Computed values

PET-OMat-S (machine-learned potential) gives the (11-20) surface of SnCdTe2 (R-3m) (8.7 Å film) a surface energy of 0.12 J/m2. PBEsol gives ordered Hf₀.₅Zr₀.₅O₂ (#115) (biaxially strained by -1% in the (001) plane) a theoretical widest gap near the Fermi level of 4.267 eV and a theoretical gap between filled and empty levels of 4.267 eV. PBEsol gives a neutral H interstitial in L12 Ni3Fe (Pm-3m) (32-atom cell, Ni-rich) a formation energy of -0.07 eV. PBEsol predicts that the (11-20) surface of GeSi2C2Sn (P3m1) (7.0 Å film) has a mean distance to the nearest neighbour of 1.976 Å, a distance between the film's outermost nuclei of 6.525 Å and a shortest distance between two atoms of 1.775 Å. PBE gives ScGe(010) (#63) (10.1 Å thick film) a mean distance to the nearest neighbour of 2.746 Å, a distance between the film's outermost nuclei of 7.549 Å and a shortest distance between two atoms of 2.720 Å. r2SCAN predicts that ordered W₀.₇₅Mo₀.₂₅Si₂ (#10) has a density of states within about 0.4 eV of the Fermi level of 0.096 states/eV per atom. HSE06 predicts that Tl₂CrMnCl₆ (#123) has a largest spin moment on one atom of 4.577 μB. EAM (force field) predicts that the (110) surface of TiCoCuAl (Pmm2) (4.4 Å film) has a surface energy of 1.40 J/m2. PBEsol gives C substituting for N (site 4 of 4) in Ge3N4 (P31c) (1 in 16) a net spin moment of the cell of 1 μB and a largest spin moment on one atom of 0.251 μB. PBE predicts that Pt4Si3Ge (Pm) has a formation energy of -0.59 eV/atom. PBE predicts that a neutral Fe vacancy in NaFeN (Cmc21) (under -1% of biaxial strain in the (10-10) plane (on the ordered crystal's own axes), 24-atom cell) (remark: doubtful: the moment doesn't fit the electron count, so bands are partly filled on this k-mesh) has a net spin moment of the cell of 0.873 μB and a largest spin moment on one atom of 0.243 μB. PBE+D3 predicts that Lu₂InAl₂As(010) (#38) (8.4 Å thick film) has a work function of 3.82 eV. LDA predicts that In2S3 (R-3c) has a theoretical band gap of 0.35 eV. In experiments on In2S3 (β, I41/amd), the band gap is 2.1 eV (indirect). r2SCAN predicts that ordered Sc₀.₆In₀.₄N(010) (#71) (9.1 Å thick film) has a theoretical smallest direct gap of 1.674 eV. PBE gives CrB-type CaSi(001) (#63) (15.6 Å thick film) a surface energy of 0.74 J/m2. PBEsol predicts that ordered Ga₀.₆Al₀.₄As (#160) has a volume of 22.7 Å³/atom. MACE-MPA-0 (machine-learned potential) predicts that Si substituting for Ge in Mg2SnGeO6 (R3) (1 in 4) has a substitution energy of -2.56 eV. LDA predicts that B₃Sb₂As(100) (#44) (3.6 Å thick film) (remark: doubtful: it includes the strain energy of another functional's geometry) has a surface energy of 1.16 J/m2. SevenNet-l3i5 (machine-learned potential) predicts that a neutral Ti vacancy (site 2 of 3) in Ti3PtSi4 (Pm) (32-atom cell, from the pure elements) has a formation energy of 2.26 eV. PBE gives a neutral C vacancy (next to 2 B and 2 C) in BC2N (Pmm2) (32-atom cell) a mean outward shift of the defect site's first shell of neighbours of 0.029 Å and a largest shift of a host atom of 0.116 Å. PBE gives a neutral vacant Co site in ScCo₂ (#227) (24-atom host supercell) (remark: doubtful) a net spin moment of the cell of 13.78 μB. SevenNet-0 (machine-learned potential) predicts that InGa₄AlSb₆ (#6) has a volume of 31.2 Å³/atom. revPBE predicts that a Br-for-Se substitution in a sheet of Sb₂SeTe₂ (in-plane strain ε_xx = ε_yy = +0.75%, 25% Br) (remark: doubtful: the moment doesn't fit the electron count, so bands are partly filled on this k-mesh) has a net spin moment of the cell of 0.675 μB and a largest spin moment on one atom of 0.033 μB. PBEsol predicts that Li3Cl2Br (I4/mmm) has a bulk modulus of 33 GPa.